Relaxed structures from a DFT study of Sn on Au's site at the 1/2⟨110⟩ 60° dislocation in Au (Fm-3m)

They can include metastable forms and reference structures, such as a clean host or a free molecule. Learned potentials proposed many of the starting structures, and made any amorphous part.

The defect in the dipole's cell (Au629Sn), relaxed in PBEsol with the first 429 atoms held:
630
Lattice="43.9403 0 -0.7218 1.2405 28.2963 0.7132 0 0 8.6613" pbc="T T T"
Au 36.045 0.956 -0.277
Au 20.598 1.246 -0.286
Au 27.482 3.318 -0.309
Au 32.586 3.256 -0.284
Au 22.343 3.484 -0.265
Au 42.462 10.467 -0.264
Au 44.093 12.923 -0.321
Au 37.706 3.279 -0.156
Au 29.203 5.614 -0.243
Au 34.266 5.583 -0.192
Au 24.117 5.735 -0.234
Au 30.933 7.942 -0.177
Au 25.957 8.037 -0.189
Au 40.888 8.031 -0.162
Au 37.557 10.347 -0.157
Au 39.202 12.779 -0.186
Au 40.848 15.215 -0.201
Au 42.473 17.647 -0.219
Au 41.219 1.049 -0.068
Au 39.33 5.637 -0.109
Au 35.922 7.942 -0.146
Au 42.842 3.41 -0.025
Au 3.418 10.666 0.269
Au 1.867 8.208 0.388
Au 1.799 15.387 0.369
Au 20.11 27.293 0.397
Au 40.818 26.998 0.543
Au 42.774 22.468 0.58
Au 0.494 5.775 0.713
Au 44.384 24.811 0.692
Au 2.457 1.239 0.805
Au 4.097 3.591 0.917
Au 7.662 1.351 1.085
Au 30.035 3.273 1.136
Au 18.012 1.334 1.193
Au 12.848 1.4 1.218
Au 35.143 3.259 1.212
Au 24.919 3.391 1.15
Au 19.751 3.582 1.217
Au 31.735 5.588 1.218
Au 26.666 5.664 1.198
Au 21.545 5.822 1.233
Au 5.761 5.899 1.224
Au 43.357 8.107 1.224
Au 40.011 10.398 1.245
Au 41.647 12.837 1.196
Au 43.294 15.285 1.17
Au 38.634 0.983 1.28
Au 9.334 3.659 1.262
Au 14.542 3.7 1.284
Au 36.798 5.597 1.295
Au 16.305 5.97 1.303
Au 33.429 7.931 1.283
Au 28.44 7.978 1.257
Au 38.409 7.977 1.301
Au 23.492 8.119 1.263
Au 18.646 8.322 1.307
Au 41.597 20.023 1.274
Au 43.805 1.14 1.448
Au 40.27 3.332 1.357
Au 41.872 5.698 1.374
Au 11.007 5.981 1.366
Au 9.122 8.33 1.445
Au 13.89 8.419 1.369
Au 20.42 10.669 1.357
Au 15.572 10.831 1.417
Au 10.721 10.801 1.496
Au 12.356 13.234 1.533
Au 17.24 13.196 1.471
Au 18.917 15.545 1.533
Au 4.005 22.616 1.545
Au 2.067 27.171 1.468
Au 5.866 10.718 1.619
Au 7.485 13.149 1.627
Au 9.132 15.587 1.625
Au 14.023 15.634 1.564
Au 10.79 18.008 1.618
Au 15.715 18.008 1.606
Au 7.477 20.34 1.625
Au 12.456 20.394 1.639
Au 9.081 22.722 1.625
Au 5.604 24.982 1.56
Au 7.237 27.334 1.633
Au 4.296 8.295 1.67
Au 4.246 15.476 1.737
Au 5.88 17.917 1.686
Au 2.531 20.204 1.712
Au 17.445 20.357 1.665
Au 14.144 22.739 1.703
Au 10.732 25.063 1.705
Au 0.971 10.565 1.813
Au 2.598 13.026 1.765
Au 0.98 17.745 1.847
Au 15.841 25.058 1.786
Au 12.407 27.382 1.825
Au 17.54 27.356 1.858
Au 41.772 24.726 1.986
Au 43.414 27.073 2.108
Au 1.488 3.501 2.22
Au 3.093 5.848 2.314
Au 5.052 1.319 2.366
Au 36.045 0.956 2.61
Au 20.598 1.246 2.601
Au 10.262 1.38 2.627
Au 27.482 3.318 2.578
Au 32.586 3.256 2.603
Au 22.343 3.484 2.622
Au 6.723 3.623 2.591
Au 29.203 5.614 2.644
Au 42.462 10.467 2.623
Au 44.093 12.923 2.566
Au 44.024 20.101 2.555
Au 15.429 1.388 2.66
Au 37.706 3.279 2.731
Au 11.938 3.695 2.737
Au 17.148 3.66 2.698
Au 34.266 5.583 2.695
Au 24.117 5.735 2.653
Au 18.942 5.908 2.709
Au 30.933 7.942 2.711
Au 35.922 7.942 2.741
Au 25.957 8.037 2.698
Au 40.888 8.031 2.725
Au 21.054 8.219 2.725
Au 37.557 10.347 2.73
Au 39.202 12.779 2.701
Au 40.848 15.215 2.687
Au 42.473 17.647 2.668
Au 41.219 1.049 2.819
Au 39.33 5.637 2.779
Au 8.383 5.939 2.796
Au 13.651 5.997 2.784
Au 11.514 8.386 2.846
Au 16.263 8.397 2.781
Au 22.843 10.556 2.78
Au 17.998 10.77 2.828
Au 42.842 3.41 2.863
Au 13.146 10.839 2.897
Au 19.678 13.114 2.891
Au 14.798 13.238 2.943
Au 1.439 22.538 2.922
Au 3.031 24.902 2.941
Au 6.713 8.3 2.967
Au 8.297 10.752 2.992
Au 9.92 13.196 3.019
Au 11.576 15.624 3.033
Au 16.472 15.608 2.99
Au 18.173 17.963 3.049
Au 6.548 22.679 3.028
Au 4.653 27.264 2.984
Au 5.044 13.1 3.134
Au 6.69 15.538 3.118
Au 8.333 17.971 3.086
Au 13.252 18.023 3.052
Au 4.998 20.283 3.091
Au 9.963 20.378 3.069
Au 14.952 20.387 3.098
Au 11.613 22.74 3.112
Au 8.168 25.039 3.072
Au 3.418 10.666 3.156
Au 3.428 17.845 3.199
Au 16.676 22.719 3.165
Au 18.393 25.019 3.232
Au 13.289 25.069 3.204
Au 9.827 27.364 3.191
Au 1.867 8.208 3.275
Au 1.799 15.387 3.256
Au 20.11 27.293 3.284
Au 14.975 27.384 3.3
Au 40.818 26.998 3.43
Au 42.774 22.468 3.467
Au 0.494 5.775 3.6
Au 44.384 24.811 3.579
Au 2.457 1.239 3.692
Au 4.097 3.591 3.804
Au 7.662 1.351 3.972
Au 30.035 3.273 4.023
Au 24.919 3.391 4.037
Au 18.012 1.334 4.08
Au 12.848 1.4 4.105
Au 35.143 3.259 4.099
Au 19.751 3.582 4.104
Au 9.334 3.659 4.149
Au 31.735 5.588 4.105
Au 26.666 5.664 4.085
Au 21.545 5.822 4.12
Au 5.761 5.899 4.111
Au 28.44 7.978 4.144
Au 43.357 8.107 4.111
Au 40.011 10.398 4.132
Au 41.647 12.837 4.083
Au 43.294 15.285 4.057
Au 38.634 0.983 4.167
Au 40.27 3.332 4.244
Au 14.542 3.7 4.171
Au 36.798 5.597 4.182
Au 16.305 5.97 4.191
Au 33.429 7.931 4.17
Au 38.409 7.977 4.188
Au 23.492 8.119 4.15
Au 18.646 8.322 4.194
Au 20.42 10.669 4.245
Au 41.597 20.023 4.161
Au 43.805 1.14 4.335
Au 41.872 5.698 4.261
Au 11.007 5.981 4.253
Au 9.122 8.33 4.332
Au 13.89 8.419 4.257
Au 15.572 10.831 4.304
Au 10.721 10.801 4.383
Au 12.356 13.234 4.42
Au 17.24 13.196 4.358
Au 18.917 15.545 4.42
Au 4.005 22.616 4.433
Au 5.604 24.982 4.447
Au 2.067 27.171 4.355
Au 5.866 10.718 4.506
Au 7.485 13.149 4.514
Au 9.132 15.587 4.512
Au 14.023 15.634 4.451
Au 10.79 18.008 4.505
Au 15.715 18.008 4.493
Au 7.477 20.34 4.512
Au 12.456 20.394 4.526
Au 9.081 22.722 4.512
Au 7.237 27.334 4.52
Au 4.296 8.295 4.557
Au 4.246 15.476 4.624
Au 5.88 17.917 4.573
Au 2.531 20.204 4.599
Au 17.445 20.357 4.552
Au 14.144 22.739 4.59
Au 10.732 25.063 4.592
Au 0.971 10.565 4.7
Au 2.598 13.026 4.652
Au 0.98 17.745 4.734
Au 15.841 25.058 4.673
Au 12.407 27.382 4.712
Au 17.54 27.356 4.746
Au 41.772 24.726 4.873
Au 43.414 27.073 4.996
Au 1.488 3.501 5.107
Au 3.093 5.848 5.201
Au 5.052 1.319 5.253
Au 44.024 20.101 5.442
Au 36.045 0.956 5.497
Au 20.598 1.246 5.488
Au 10.262 1.38 5.514
Au 15.429 1.388 5.547
Au 27.482 3.318 5.465
Au 32.586 3.256 5.49
Au 22.343 3.484 5.51
Au 6.723 3.623 5.478
Au 29.203 5.614 5.531
Au 24.117 5.735 5.54
Au 42.462 10.467 5.51
Au 44.093 12.923 5.453
Au 37.706 3.279 5.618
Au 11.938 3.695 5.624
Au 17.148 3.66 5.586
Au 34.266 5.583 5.582
Au 18.942 5.908 5.596
Au 30.933 7.942 5.598
Au 35.922 7.942 5.628
Au 25.957 8.037 5.586
Au 40.888 8.031 5.612
Au 21.054 8.219 5.612
Au 37.557 10.347 5.617
Au 39.202 12.779 5.588
Au 40.848 15.215 5.574
Au 42.473 17.647 5.555
Au 41.219 1.049 5.706
Au 39.33 5.637 5.666
Au 8.383 5.94 5.683
Au 13.651 5.997 5.671
Au 11.514 8.386 5.733
Au 16.263 8.397 5.668
Au 22.843 10.556 5.667
Au 17.998 10.77 5.715
Au 42.842 3.41 5.75
Au 13.145 10.839 5.784
Au 19.678 13.114 5.778
Au 14.798 13.238 5.83
Au 1.439 22.538 5.809
Au 3.031 24.902 5.828
Au 6.713 8.3 5.855
Au 8.297 10.752 5.879
Au 9.92 13.196 5.906
Au 11.576 15.624 5.92
Au 16.472 15.608 5.877
Au 13.252 18.023 5.939
Au 18.173 17.963 5.936
Au 6.548 22.679 5.916
Au 4.653 27.264 5.871
Au 3.418 10.666 6.043
Au 5.044 13.1 6.021
Au 6.69 15.538 6.005
Au 8.333 17.971 5.973
Au 4.998 20.283 5.978
Au 9.963 20.378 5.956
Au 14.952 20.387 5.985
Au 11.613 22.74 5.999
Au 8.168 25.039 5.959
Au 1.799 15.387 6.143
Au 3.428 17.845 6.086
Au 16.676 22.719 6.052
Au 18.393 25.019 6.119
Au 13.289 25.069 6.091
Au 9.827 27.364 6.078
Au 1.867 8.208 6.162
Au 20.11 27.293 6.171
Au 14.975 27.384 6.187
Au 40.818 26.998 6.317
Au 42.774 22.468 6.354
Au 0.494 5.775 6.487
Au 44.384 24.811 6.466
Au 2.457 1.239 6.579
Au 4.097 3.591 6.692
Au 7.662 1.351 6.859
Au 30.035 3.273 6.91
Au 24.919 3.391 6.925
Au 43.294 15.285 6.944
Au 18.012 1.334 6.968
Au 12.848 1.4 6.992
Au 35.143 3.259 6.987
Au 19.751 3.582 6.991
Au 9.334 3.659 7.037
Au 31.735 5.588 6.992
Au 26.666 5.664 6.973
Au 21.545 5.822 7.007
Au 5.761 5.899 6.998
Au 28.44 7.978 7.031
Au 23.492 8.119 7.038
Au 43.357 8.107 6.999
Au 40.011 10.398 7.019
Au 41.647 12.837 6.971
Au 41.597 20.023 7.048
Au 38.634 0.983 7.053
Au 40.27 3.332 7.131
Au 14.542 3.7 7.058
Au 36.798 5.597 7.069
Au 41.872 5.698 7.149
Au 11.007 5.981 7.14
Au 16.305 5.97 7.078
Au 33.429 7.931 7.057
Au 38.409 7.977 7.075
Au 18.646 8.322 7.081
Au 13.89 8.419 7.144
Au 20.42 10.669 7.131
Au 43.805 1.14 7.223
Au 9.122 8.33 7.219
Au 15.572 10.831 7.191
Au 17.24 13.196 7.245
Au 2.067 27.171 7.242
Au 10.721 10.801 7.27
Au 12.356 13.234 7.307
Au 18.917 15.545 7.307
Au 14.023 15.634 7.338
Au 4.005 22.616 7.32
Au 5.604 24.982 7.334
Au 4.296 8.295 7.444
Au 5.866 10.718 7.393
Au 7.485 13.149 7.402
Au 9.132 15.587 7.399
Au 10.79 18.008 7.392
Au 15.715 18.008 7.38
Au 7.477 20.34 7.399
Au 12.456 20.394 7.413
Au 17.445 20.357 7.439
Au 9.081 22.722 7.399
Au 7.237 27.334 7.407
Au 2.598 13.026 7.539
Au 4.246 15.476 7.511
Au 5.88 17.917 7.461
Au 2.531 20.204 7.486
Au 14.144 22.739 7.477
Au 10.732 25.063 7.479
Au 0.971 10.565 7.586
Au 0.98 17.745 7.621
Au 15.841 25.058 7.56
Au 12.407 27.382 7.599
Au 17.54 27.356 7.633
Au 41.772 24.726 7.76
Au 43.414 27.073 7.883
Au 1.488 3.502 7.994
Au 5.052 1.319 8.14
Au 3.093 5.848 8.088
Au 44.024 20.101 8.33
Au 10.262 1.38 8.401
Au 15.429 1.388 8.434
Au 6.723 3.623 8.365
Au 11.938 3.695 8.511
Au 17.148 3.66 8.472
Au 18.942 5.908 8.483
Au 21.054 8.219 8.499
Au 8.383 5.939 8.569
Au 13.651 5.997 8.558
Au 11.514 8.386 8.62
Au 16.263 8.397 8.555
Au 22.843 10.556 8.554
Au 17.998 10.77 8.602
Au 6.713 8.3 8.741
Au 13.146 10.839 8.671
Au 19.678 13.114 8.665
Au 14.798 13.238 8.717
Au 1.439 22.538 8.695
Au 3.031 24.902 8.715
Au 8.297 10.752 8.766
Au 9.92 13.196 8.793
Au 11.576 15.624 8.807
Au 16.472 15.608 8.764
Au 13.252 18.023 8.826
Au 18.173 17.963 8.823
Au 9.963 20.378 8.843
Au 6.548 22.679 8.802
Au 8.168 25.039 8.846
Au 4.653 27.264 8.757
Au 5.044 13.1 8.908
Au 6.69 15.538 8.892
Au 8.333 17.971 8.86
Au 4.998 20.283 8.865
Au 14.952 20.387 8.872
Au 11.613 22.74 8.886
Au 16.676 22.719 8.939
Au 3.428 17.845 8.973
Au 18.393 25.019 9.006
Au 13.289 25.069 8.977
Au 9.827 27.364 8.965
Au 14.975 27.384 9.074
Au 30.9 0.946 -0.373
Au 25.761 1.051 -0.349
Au 32.639 10.301 -0.126
Au 27.719 10.372 -0.124
Au 29.421 12.718 -0.062
Au 34.319 12.695 -0.101
Au 35.975 15.123 -0.084
Au 37.598 17.566 -0.054
Au 24.54 12.886 -0.033
Au 31.099 15.077 -0.008
Au 26.215 15.219 0.041
Au 32.756 17.475 0.04
Au 39.18 20.018 -0.025
Au 21.353 15.448 0.075
Au 27.893 17.561 0.11
Au 34.384 19.937 0.096
Au 37.496 22.378 0.137
Au 23.045 17.781 0.152
Sn 29.613 19.974 0.171
Au 24.807 20.12 0.223
Au 19.922 20.303 0.231
Au 32.268 22.344 0.16
Au 33.955 24.641 0.2
Au 26.908 22.449 0.25
Au 21.757 22.608 0.283
Au 28.716 24.693 0.256
Au 39.152 24.695 0.328
Au 23.526 24.862 0.32
Au 30.446 26.949 0.28
Au 35.619 26.946 0.301
Au 25.268 27.103 0.343
Au 33.468 0.943 1.098
Au 28.334 0.981 1.074
Au 23.181 1.145 1.126
Au 30.175 10.32 1.319
Au 35.101 10.312 1.309
Au 25.276 10.452 1.325
Au 36.761 12.732 1.306
Au 38.409 15.168 1.307
Au 40.027 17.6 1.319
Au 31.871 12.686 1.367
Au 26.978 12.792 1.396
Au 22.11 13.003 1.427
Au 33.54 15.084 1.402
Au 35.176 17.52 1.443
Au 28.656 15.134 1.461
Au 23.785 15.333 1.503
Au 30.327 17.482 1.526
Au 36.772 19.988 1.497
Au 25.468 17.665 1.58
Au 20.615 17.885 1.604
Au 32.004 19.9 1.583
Au 34.879 22.343 1.575
Au 27.204 20.02 1.657
Au 22.379 20.222 1.676
Au 29.564 22.404 1.671
Au 40.113 22.417 1.693
Au 24.322 22.522 1.715
Au 19.21 22.676 1.729
Au 31.342 24.636 1.658
Au 36.546 24.663 1.67
Au 26.112 24.773 1.739
Au 33.03 26.93 1.715
Au 20.952 24.953 1.781
Au 27.857 27.015 1.752
Au 38.212 26.969 1.834
Au 22.686 27.202 1.817
Au 30.901 0.945 2.514
Au 25.76 1.054 2.537
Au 32.639 10.299 2.761
Au 27.719 10.374 2.764
Au 29.422 12.722 2.825
Au 34.319 12.695 2.785
Au 35.976 15.123 2.802
Au 37.599 17.566 2.833
Au 24.542 12.89 2.854
Au 31.101 15.078 2.883
Au 26.22 15.227 2.928
Au 32.755 17.476 2.932
Au 39.182 20.019 2.86
Au 21.354 15.448 2.963
Au 27.895 17.568 3.001
Au 23.046 17.784 3.039
Au 34.383 19.936 2.988
Au 32.239 22.334 3.05
Au 37.495 22.379 3.023
Au 29.613 19.953 3.072
Au 24.805 20.124 3.117
Au 19.92 20.303 3.117
Au 26.92 22.446 3.136
Au 33.942 24.633 3.088
Au 21.756 22.608 3.17
Au 28.712 24.702 3.151
Au 39.151 24.695 3.215
Au 23.525 24.863 3.206
Au 30.446 26.948 3.166
Au 35.613 26.943 3.189
Au 25.268 27.105 3.231
Au 33.467 0.942 3.985
Au 28.335 0.98 3.96
Au 23.181 1.146 4.013
Au 30.175 10.322 4.206
Au 35.101 10.311 4.196
Au 25.275 10.453 4.212
Au 36.762 12.732 4.194
Au 38.409 15.168 4.194
Au 40.028 17.6 4.206
Au 31.873 12.68 4.253
Au 26.979 12.795 4.283
Au 22.11 13.004 4.314
Au 28.658 15.139 4.348
Au 33.543 15.082 4.289
Au 35.178 17.518 4.329
Au 23.787 15.336 4.39
Au 30.325 17.501 4.408
Au 36.78 19.988 4.382
Au 25.471 17.674 4.466
Au 20.616 17.885 4.491
Au 32 19.907 4.465
Au 27.221 20.029 4.534
Au 34.878 22.344 4.459
Au 29.564 22.387 4.544
Au 31.334 24.634 4.547
Au 22.371 20.223 4.563
Au 40.113 22.417 4.58
Au 24.323 22.526 4.602
Au 19.21 22.676 4.616
Au 36.545 24.663 4.556
Au 26.112 24.77 4.624
Au 33.027 26.927 4.602
Au 27.851 27.022 4.641
Au 20.952 24.952 4.669
Au 38.211 26.969 4.72
Au 22.685 27.202 4.704
Au 30.9 0.945 5.401
Au 25.76 1.054 5.427
Au 32.639 10.299 5.65
Au 27.719 10.374 5.65
Au 29.422 12.722 5.713
Au 34.319 12.693 5.673
Au 24.542 12.891 5.74
Au 35.976 15.123 5.691
Au 37.599 17.566 5.72
Au 31.101 15.077 5.76
Au 26.219 15.228 5.814
Au 21.354 15.448 5.849
Au 32.755 17.478 5.812
Au 39.182 20.019 5.75
Au 27.896 17.569 5.88
Au 23.046 17.784 5.927
Au 29.616 19.949 5.939
Au 34.387 19.935 5.864
Au 32.242 22.336 5.931
Au 37.497 22.379 5.91
Au 24.807 20.123 5.991
Au 19.92 20.303 6.007
Au 26.924 22.445 6.024
Au 33.943 24.634 5.974
Au 28.714 24.699 6.027
Au 21.757 22.608 6.058
Au 39.152 24.695 6.102
Au 23.525 24.863 6.095
Au 30.445 26.949 6.055
Au 35.614 26.943 6.075
Au 25.268 27.104 6.118
Au 28.334 0.981 6.848
Au 33.468 0.943 6.872
Au 23.181 1.145 6.9
Au 30.175 10.32 7.093
Au 35.101 10.311 7.084
Au 25.275 10.452 7.099
Au 31.871 12.687 7.14
Au 36.762 12.731 7.081
Au 38.409 15.168 7.082
Au 40.028 17.6 7.093
Au 26.977 12.793 7.17
Au 22.11 13.003 7.201
Au 28.654 15.134 7.235
Au 33.54 15.083 7.175
Au 35.177 17.519 7.216
Au 23.785 15.333 7.276
Au 30.33 17.473 7.283
Au 32.011 19.901 7.342
Au 36.773 19.988 7.27
Au 34.881 22.343 7.344
Au 25.468 17.665 7.353
Au 20.615 17.886 7.378
Au 27.206 20.019 7.413
Au 22.38 20.222 7.449
Au 29.583 22.402 7.418
Au 31.344 24.639 7.435
Au 36.548 24.663 7.442
Au 40.113 22.417 7.467
Au 24.323 22.521 7.487
Au 19.211 22.676 7.503
Au 26.112 24.771 7.509
Au 33.029 26.931 7.489
Au 27.857 27.014 7.528
Au 20.952 24.953 7.556
Au 38.213 26.969 7.607
Au 22.686 27.202 7.591
